Simulation summary

Calculations on a neutral germanium self-interstitial in ordered Ge$_{0.2}$Si$_{0.8}$ (No. 8) (30-atom supercell) with PBE yield a largest shift of a host atom of 1.378 Å.